DFT results

formula, case, functional, remark, "log10 of the net rate per site in s⁻¹ at 150 °C, ignoring competing reactions", "log10 of the net rate per site in s⁻¹ at 250 °C, ignoring competing reactions", "log10 of the net rate per site in s⁻¹ at 350 °C, ignoring competing reactions", "log10 of the net rate per site in s⁻¹ at 450 °C, ignoring competing reactions"
"amorphous SiO2 with a methylated surface, used as a model of SiOCH, having 2.8 Si-CH3 and 1.4 OH per square nanometer", "reaction O-H* + Mo(cht)(CO)3 → O-Mo(CO)3(cht·H)* (Mo(cht)(CO)3 = tricarbonyl(cycloheptatriene)molybdenum), A = 1.45 nm², P = 10 Pa", transition-state theory on HSE06-D3(BJ)//r²SCAN+rVV10, "r2SCAN+rVV10 missed its lab check on sticking probabilities; a lower path may exist; a structure isn't fully relaxed; one patch of a glass that a learned potential made; the product can fall back, so it assumes a further step that takes 1 s; the slab may have a lower form", -8.6, -9.8, -10.6, -11.2